4H-silicon carbide [P63mc, no. 186], point defect Na(C), 4H, h-site C, charge +2, 1 unpaired electron, Na relaxed away from the site like an interstitial beside a vacancy, defect density 1e20 cm⁻³, without scattering by free carriers | HSE06 (partly with r2SCAN force constants) + T-matrix and Boltzmann transport (remark: the same calculation in r2SCAN missed its lab check on dopants that give free carriers; leaves out scattering by the defect's spin or reorientation; from a small supercell, whose images affect the defect strongly; rough, as a distortion around the defect is nearly unstable) | mode-averaged phonon scattering rate at 2 THz due solely to defect-induced mass disorder 0.011 ns⁻¹ | mode-averaged phonon scattering rate at 3 THz due solely to defect-induced mass disorder 0.058 ns⁻¹ | mode-averaged phonon scattering rate at 4 THz due solely to defect-induced mass disorder 0.19 ns⁻¹ | mode-averaged phonon scattering rate at 6 THz due solely to defect-induced mass disorder 1.2 ns⁻¹ | mode-averaged phonon scattering rate at 8 THz due solely to defect-induced mass disorder 7.3 ns⁻¹ | mode-averaged phonon scattering rate at 12 THz due solely to defect-induced mass disorder 6.1 ns⁻¹
Si3H8* ⟶ SiH3SiH2* + SiH3* on Ru/Si-terminated RuSi(110) with the CsCl structure and an Si areal density of 14.4 per nm², in-plane cell area 0.97 nm² | optB88-vdW//rev-vdW-DF2 (remark: the same calculation in rev-vdW-DF2 missed its lab check on clean surfaces' barriers; the surface itself rearranges) | Ea,rev (from separately adsorbed products) 1.89 eV
Zn/W co-substituted Pca2₁ ZrO2 (Zn on 6.25% of cation sites, W on 6.25% of cation sites), fully relaxed, single Zr28Zn2W2O64 SQS | DFT (PBEsol) (remark: not checked against measurements) | BH 188 GPa | polycrystalline shear modulus in the Hill approximation 91 GPa
Pmc21 MgZnO2 doped with 2.6×10^21 cm^-3 Ge on Mg sites (12.5% substitution), ordered alloy phase, periodic dopants in the neutral charge state, undoped r2SCAN lattice vectors, spin-orbit effects omitted | HSE06 on r2SCAN geometries (remark: not checked against measurements; the host is distorted throughout the cell; the valence band edge is ill-defined) | ΔE on doping of the lowest split VBM level -0.267 eV | VBM spectral weight (lowest split component) 48 % | change in energy with doping of the next-to-lowest level arising from valence band edge splitting 0.191 eV | weight of the second-lowest split VBM level in the spectral function 32 %
amorphous In-Ga-Zn-O (In:Ga:Zn = 1:3:6), O atom (of a hydroxyl; neighbours Zn at 2.01 Å (which has 4 O), Zn at 2.01 Å (4 O), Ga at 2.03 Å (5 O); H at 0.997 Å; 1.0 Å from the defect) at interstitial H (charge +1; as a hydroxyl; nearest metals Zn at 2.3 Å, Zn at 2.4 Å, Ga at 2.5 Å, Zn at 2.6 Å and Ga at 2.7 Å), 1 eV broadening, energies calibrated against the measured ZnO peak | r2SCAN with a full core hole (remark: such values missed their lab check; a learned potential made the glass) | oxygen K-edge XAS onset (0.25 Mb cross-section threshold) 533.90 eV | center of gravity of the O K-edge absorption from 528 to 548 eV 539.87 eV | E_peak (O K-edge XAS, peak 1 of 2) 536.9 eV | O K-edge NEXAFS peak energy (2nd peak out of 2) 539.4 eV
bixbyite indium oxide, point defect S(O), charge +2, C1 symmetry, atom: the defect's S, with 1 O and 3 In as neighbours | DFT (r2SCAN) | highest single-atom vibrational wavenumber with all other atoms frozen 447 1/cm | Einstein wavenumber along the intermediate principal axis (all other atoms fixed) 381 1/cm | lowest vibrational wavenumber from the single-atom partial Hessian (all other atoms frozen) 246 1/cm
InGaZnO4, recoiling O atom, layered, Ga/Zn-ordered structure, axes b < a < c, bonded to 3 In and 1 Zn, 182-atom cell at 0 K, kicked along [-0.74 1 -0.52], 51° from pointing at a bonded neighbour, on a line that passes 0.7 Å from the Ga atom 3.8 Å ahead, one trajectory after a recoil of 17.2 eV | HSE06 on r2SCAN geometries (remark: not checked against measurements; may depend on the k-points and the cell's size) | stored defect energy after relaxation 6.18 eV
oxygen in place of carbon close to where SiO2 meets the polar surfaces of the 4H polytype of SiC, 0.1 Å into the amorphous SiO2 from interface 2, the C face, (000-1), of 4H-SiC against SiO2, at a site bonded to 4 Si, Fermi level at the VBM of 4H-SiC, against O2 molecules and graphite | DFT (r2SCAN) (remark: one site in one model; not checked against measurements) | defect formation energy E_f for q = +2 -3.19 eV | defect formation energy E_f for q = +1 -1.90 eV | defect formation energy E_f for q = 0 -0.42 eV
(101)-oriented alpha-cristobalite SiO2 with 4.9 Q3 Si-OH surface sites per nm², band of the Hf-H stretch of HfH bonded to two Cl and two O (one mode per cell) at the reacting site after the step O-HfCl3* + H2 → O-HfHCl2* + HCl (earlier: HfCl4 binds at O-H and loses Cl as HCl), in-plane cell area of 1.6 nm² | r2SCAN+rVV10 (remark: the product may have lower forms) | avg. bond length (stretching bonds) 1.843 Å | Cartesian interatomic force constant along the bond 10.5 eV/Å²
a single Al adatom on Au(111) under 1.5% of biaxial tension | transition-state theory on PBEsol with r2SCAN+rVV10's prefactor (remark: not checked against measurements; the adatom is metastable, as it's lower once it enters or rearranges the surface) | hopping rate per path in the easiest direction at 25 °C 2.1e+11 s⁻¹
hydroxylated α-Al2O3(0001) surface with 15.3 bridging OH groups per nm², gain peak (mostly the O-H stretch of OH bonded to two Al) in the infrared difference spectrum (after less before, reacting groups only, field normal to the surface, 20 cm-1 line width) of the step O-H* + O-SiMe2(NMe2)* → (O)2SiMe2* + HNMe2 (earlier: SiMe2(NMe2)2 binds at O-H and loses NMe2 as HNMe2), in-plane cell area of 1.4 nm² | r2SCAN+rVV10 (remark: such values missed their lab check in r2SCAN+rVV10; the product may have lower forms) | wave number (harmonic) 3872 1/cm
wurtzite aluminum nitride [P63mc, no. 186], (Hf(Al) + Zr(Al)) complex, charge -1, spin 1/2, about Cs symmetry, nucleus: Zr with 5 N at 2.11 to 2.67 Å, part of the defect and with the most spin | DD-PBE0 on HSE06 geometries (remark: hardly checked against measurements for such a metal; the orbital term is left out, and may be large; the isotropic part lacks core polarization) | ⁹¹Zr dipolar hyperfine term T (A∥ = a_iso + 2T) 9.71 MHz
amorphous In-Ga-Zn-O (In:Ga:Zn = 2:3:1), In atom (bonded to 6 O; to 5 O without the defect; 3.65 Å from the defect) at an O vacancy holding two H (charge 0; as two H on metals; the missing O was bonded to 1 In and 2 Ga; nearest metals Ga at 1.8 Å, In at 2.2 Å, Ga at 2.4 Å, Ga at 3.4 Å and Ga at 3.8 Å) | DFT (r2SCAN) (remark: such values missed their lab check, which had only other elements; a learned potential made the glass) | C_Q (e²qQ/h) of ¹¹⁵In -323 MHz | asymmetry ηQ of the quadrupole coupling tensor 0.36
reaction C2H2* + O* → CHC* + OH* on the Ir(100) surface | harmonic transition-state theory on optB88-vdW//rev-vdW-DF2 (remark: the same calculation in rev-vdW-DF2 missed its lab check on barriers) | common logarithm of the rate constant of the forward reaction in s⁻¹ per site, at 200 °C and unit coverages -0.5 | common logarithm of the rate constant of the forward reaction in s⁻¹ per site, at 300 °C and unit coverages 1.9 | common logarithm of the rate constant of the forward reaction in s⁻¹ per site, at 400 °C and unit coverages 3.5 | lg(k_rev/s⁻¹) at 300 °C, site-normalised, unit coverages 3.6
amorphous gallium zinc oxide with an atomic Ga:Zn ratio of 5:1, Ga atom (bonded to 6 O at 1.97 to 2.20 Å), no defects, quench #3 | LAK on r2SCAN geometries (remark: such values missed their lab check; a learned potential made the glass) | ⁷¹Ga quadrupolar coupling constant C_Q -8.1 MHz
O_i near the Al2SiO5/GaN(0001) interface, 1.3 Å into a-Al2SiO5, interface 2 = N-face (000-1) GaN in contact with Al2SiO5, 2 Al + 1 Si bonding in the +2 charge state, 3 Al bonding in the -2 charge state | HISS (remark: one site in one model; shallow levels aren't counted; includes a wider rearrangement of the stack; the defect moves or rebonds away from this site; its depth differs with its charge) | equilibrium charge state with EF = E_VBM of GaN 1 e | stable defect charge state at EF = EC of GaN -2 e
2H-MoTe2 [P63/mmc], interstitial W | r2SCAN+rVV10 | Bader charge on W for defect charge state q = +2 0.61 e | Bader charge on W for defect charge state q = +1 0.62 e | Bader charge on W for defect charge state q = -1 0.58 e
InP(110) + 1.4 Cl/nm² (adsorbed on the bare surface), removal of one surface atom as InCl(g), surface area of 1.47 nm² per cell | RPBE//r2SCAN+rVV10 (remark: not checked against measurements; a rebuilt layer, which a real surface needn't reach; an upper bound) | E_removal (easiest site found, any ligands from the surface) 1.73 eV
deposition of solid W by WCl6(g) + 2 NH3(g) → W(s) + N2(g) + 6 HCl(g) | r2SCAN+rVV10//rev-vdW-DF2 (remark: this method missed its lab check, putting depositions too far uphill) | electronic energy change of the reaction, ΔE 3.14 eV | free energy change of the reaction at 200 °C, 1 bar of each gas -0.14 eV | free energy change of the reaction at 300 °C, 1 bar of each gas -0.69 eV | free energy change of the reaction at 400 °C, 1 bar of each gas -1.25 eV
HfZrO4 (HZO) [Pc, no. 7], point defect Pt(Hf), polar orthorhombic phase, Hf and Zr in alternate (001) planes, charge -3, spin 1/2, about C1 symmetry, nucleus: Pt with 3 O at 2.00 to 2.26 Å, 1 Zr at 2.77 Å and 1 Hf at 2.94 Å, part of the defect and with the most spin | DD-PBE0 on HSE06 geometries (remark: this charge is never the stable one) | Voronoi spin population of the atom 0.656 electrons
cleavage of SiH3Cl* into SiH2Cl* + H* on a NbSi2(10-12) slab terminated by Si and pre-covered by 3.9 N(CH3)2 per nm², in-plane cell area 1.53 nm² | rev-vdW-DF2 (remark: the layer rearranges into a higher form than its reference, and a lower one may exist) | silicon-hydrogen distance in the activated complex (bond being broken) 1.96 Å | abs(ν_imag) at the TS, rigid slab 349 1/cm | q_Bader(ads) at the TS -0.80 e | E_ZPE(TS) − E_ZPE(IS) -0.09 eV
H3PO4-promoted cleavage of the Si-O bond of Si(OH)3-OPO(OH)2 by water in aqueous solution (cluster model of phosphosilicate glass), 3 additional explicit water molecules, 1 M etchant, associative pathway, not the lowest path found | ωB97M-V/SMD//B3LYP-D4 (remark: this method missed its lab check) | Gibbs energy of activation at 25 °C taken as the largest increase from the reactants or any preceding minimum 68.5 kJ mol⁻¹
amorphous In-Zn oxide (In:Zn = 1:5), O atom (neighbours Zn at 1.91 Å (which has 3 O), Zn at 2.07 Å (4 O), Zn at 2.14 Å (4 O), In at 2.14 Å (5 O); 2.35 Å from the defect) at an O vacancy (charge +2; the missing O was bonded to 1 In and 3 Zn; nearest metals Zn at 1.7 Å, Zn at 1.9 Å, Zn at 2.5 Å, In at 2.7 Å and Zn at 3.3 Å) | HSE06 on r2SCAN geometries (remark: such values missed their lab check; a learned potential made the glass; includes a lasting rearrangement of the glass) | NQCC C_Q for ¹⁷O -3.35 MHz | asymmetry ηQ of the quadrupole coupling tensor 0.62
Si_S in free-standing monolayer GaS | hybrid DFT (HSE06) (remark: such sites, shapes and spins missed their lab check) | N_↑ − N_↓ (q = +2) 0.0 μB | minimum Si–Ga distance for defect charge +2 2.31 Å | Bader charge of the Si atom in charge state +2 -0.25 e | N_↑ − N_↓ (q = +1) 1 μB | minimum Si–S distance for defect charge +1 2.26 Å | Bader charge of the Si atom in charge state +1 0.26 e